{"formula": "TiSi₂ (titanium silicide)", "sg": "Cmcm", "case": "Cr_Ti center", "xc": "PBEsol on r2SCAN geometries", "magnetic moment on the Cr atom [μ_B]": 0.98}
{"formula": "Si0.5Ge0.5(100)-(2×1), with one Cl on each dimer atom", "case": "etch step (*Ge)2(*GeCl)SiCl + Cl(g) → (*Ge)2SiCl2 + *GeCl• (Cl• breaking the Si-Ge dimer bond, from the Si side), at a site where one Si atom starts bonded to Cl at 2.04, Ge at 2.38, Ge at 2.39, Ge at 2.46 Å, 1.22 nm² cell", "xc": "HSE06-D3(BJ)//r2SCAN+rVV10 with a ωB97M-V cluster correction", "remark": "r2SCAN+rVV10 missed its lab check on barriers; its electronic state is in doubt; one random arrangement of the alloy; semilocal DFT tends to lower or remove radicals' barriers; without the halogen atom's spin-orbit coupling", "ΔETS (relative to the separated reactants) [eV]": -1.30}
{"formula": "monoclinic HfO₂", "case": "Al_Hf–Cuᵢ, net charge +2 e", "xc": "r2SCAN", "remark": "such values missed their lab check", "O 1s binding energy shift relative to defect-free bulk in the initial-state approximation (single atom 1.4 Å from the defect centre) [eV]": 1.66, "O 1s binding energy shift relative to defect-free bulk in the initial-state approximation (single atom 1.6 Å from the defect centre) [eV]": 1.67, "O 1s binding energy shift relative to defect-free bulk in the initial-state approximation (single atom 1.9 Å from the defect centre) [eV]": 0.21, "O 1s binding energy shift relative to defect-free bulk in the initial-state approximation (single atom 2.6 Å from the defect centre) [eV]": 0.29, "initial-state O 1s core-level shift (CLS, binding-energy scale) from the perfect lattice for one atom in the shell 2.8 Å from the defect center, ranked 3rd of the shell's 3 site classes by decreasing value [eV]": -0.35, "O 1s BE(defective) − BE(pristine), initial state only, single atom, 2nd highest value of 3 kinds of site at 2.8 Å from the defect centre [eV]": 0.36}
{"formula": "bare Ge(100), with buckled dimers (p(2×2))", "case": "O atom (bonded to O, and to Ge of the surface; one of 2 alike) of intact adsorbed O2, coverage 0.78 per nm²", "xc": "PBEsol ΔSCF on r2SCAN+rVV10 geometries", "remark": "at best metastable, as a reacted form is lower; less sure, as electrons probably drifted into a level that the hole pulls down", "O 1s binding energy (referenced to the vacuum level of the adsorbate-free surface, calibrated to one measured line) [eV]": 535.89}
{"formula": "amorphous In-Ga-Zn-O (In:Ga:Zn = 1:2:1)", "case": "Ga atom (bonded to 4 O at 1.81 to 1.87 Å) (the lower in coupling of 2 such), defect-free quenched configuration #6", "xc": "LAK on r2SCAN geometries", "remark": "such values missed their lab check; a learned potential made the glass", "⁷¹Ga quadrupolar coupling constant C_Q [MHz]": 10.6}
{"formula": "amorphous InGaZnO₄ quenched at 3 K/ps", "case": "In atom (bonded to 5 O at 2.09 to 2.21 Å), defect-free quenched configuration #6", "xc": "r2SCAN with semicore states", "remark": "such values missed their lab check, which had only other elements; a learned potential made the glass", "indium-115 quadrupolar coupling C_Q [MHz]": -276}
{"formula": "amorphous In-Zn oxide (In:Zn = 5:1)", "case": "O atom (bonded to 3 In and 1 Zn at 1.90 to 2.22 Å), defect-free, quenched sample 6", "xc": "LAK on r2SCAN geometries", "remark": "such values missed their lab check; a learned potential made the glass", "¹⁷O NMR quadrupolar coupling parameter C_Q [MHz]": -2.24}
{"formula": "N-adatom-decorated InN(0001)-(2×2) covered with H apart from the reacting site", "case": "reaction C2H5* + H* → C2H6(g) (recombinative desorption) at an adatom and the nearest rest atom (N-C2H5 and In-H), 1.30 nm² supercell", "xc": "HSE06-D3(BJ)//r2SCAN+rVV10", "remark": "r2SCAN+rVV10 missed its lab check on barriers", "Ea [eV]": 4.19, "reverse barrier from the adsorbed products [eV]": 2.60}
{"formula": "bixbyite In₂O₃", "case": "Si_In–Si_In, most stable geometry for each charge state", "xc": "HSE06", "remark": "not checked against measurements", "lowest principal value of the defect elastic dipole, q = +2, Fermi energy at the valence-band maximum (expansion positive) [eV]": -25.8, "P2 (principal elastic dipole components ordered P1 ≤ P2 ≤ P3, positive = expansive), q = +2, EF = E_VBM [eV]": -19.5, "most positive principal value of the elastic dipole tensor for charge state +2, Fermi level pinned at the VBM (positive for an expansive defect) [eV]": -11.2}
{"formula": "wurtzite AlN", "sg": "P63mc", "case": "Mo on Al's site, charge +2, spin 1/2, about Cs symmetry, nucleus: Al with 4 N at 1.86 to 1.96 Å, 3.08 Å from the atom with the most spin, mean of 2 alike", "xc": "r2SCAN on HSE06 geometries", "remark": "the isotropic part lacks core polarization", "isotropic component of the aluminum-27 hyperfine interaction [MHz]": 25.3, "²⁷Al dipolar hyperfine coupling b (A∥ = a_iso + 2b) [MHz]": 1.76}
{"formula": "alpha-Al₂O₃", "sg": "R3̄c", "case": "F_O–Hf_Al, charge +1, spin 1/2, about C1 symmetry, nucleus: Al with 6 O at 1.81 to 1.99 Å, 3.55 Å from the atom with the most spin", "xc": "HSE06", "remark": "the isotropic part lacks core polarization", "principal ²⁷Al hyperfine coupling of smallest magnitude [MHz]": 20.2, "principal ²⁷Al hyperfine coupling of second-largest magnitude [MHz]": 20.3, "aluminum-27 A-tensor principal value with the largest magnitude [MHz]": 24.2}
{"formula": "amorphous In-Ga-Zn-O (In:Ga:Zn = 10:1:1)", "case": "In atom (bonded to 5 O at 2.12 to 2.25 Å), defect-free quenched configuration #5", "xc": "LAK on r2SCAN geometries", "remark": "such values missed their lab check, which had only other elements; a learned potential made the glass", "indium-115 quadrupolar coupling C_Q [MHz]": -138}